Calculated properties

Within DFT-r2SCAN, Ni7Ge (Fm-3m) (remark: without LO-TO splitting) is found to have a highest Γ-point phonon frequency of 311 1/cm.

Within DFT-PBEsol, Al5P2AsSb2 (R3m) (remark: without LO-TO splitting) is found to have a highest Γ-point phonon frequency of 433 1/cm.

Within DFT-r2SCAN, monoclinic Pt-Au compound PtAu2 (C2/m) (remark: without LO-TO splitting) is found to have a highest Γ-point phonon frequency of 159 1/cm.

tetragonal Mg-Zr-Zn compound MgZrZn (P4/nmm) (+3.6% biaxial strain in the (001) plane) was studied in DFT-PBEsol (remark: without LO-TO splitting), where its highest Γ-point phonon frequency equals 252 1/cm.